Computed values

According to LDA, a two-dimensional (2D) nanosheet of SnCdSeTe (on the lattice of SnGeSeTe) has a calculated bandgap of 0.00 eV.